Formula	Symmetry	System	Functional	Result	lab value
Ga3PAs2	P3m1	+0.5% biaxial strain in the (0001) plane	DFT (PBE)	volume 22.9 Å³/atom	-
rock-salt mercury telluride	Fm-3m	-	PET-OMAD-S (machine-learned potential)	formation energy -0.07 eV/atom	HgTe (F-43m): formation enthalpy -7.6 kcal/mol (298 K)